[WC] SrAsH [#160]: formation energy = -0.73 eV per atom
[HSE06] MoV2S6 [R-3]: calculated band gap = 0.00 eV
[LDA] ScInPbBr6 [#149] (remark: without LO-TO splitting): highest zone-center phonon frequency = 232 cm⁻¹
[r²SCAN] LaBiO2Se [I4mm]: static dielectric constant = 41.6
[r²SCAN+SOC] MgHfAu4Zn2 [P4/mmm]: calculated band gap = 0.00 eV
[HISS] YNi4Si [#65] (remark: without LO-TO splitting): highest zone-center phonon frequency = 392 cm⁻¹
[GGA-PBEsol] Mg2HgZn3Te6 [#156]: formation energy = -0.48 eV per atom
[HSE06] HfAlC2 [#123] (remark: without LO-TO splitting): highest zone-center phonon frequency = 660 cm⁻¹
[HSE06] Ti2Ni2InSb [I-42d]: calculated band gap = 0.60 eV
[AM05] ZrIrCuIn [#216]: density of states within about 0.2 eV of the Fermi level = 0.709 states/eV per atom, mean Fermi velocity = 3.698 10⁵ m/s
[r²SCAN+D3(BJ)-ATM] Cs2KMoBrF5 [I4mm]: net magnetic moment = 0.30 μB per atom
[r²SCAN] ordered AlP0.5As0.5 [#156]: calculated smallest direct gap = 2.386 eV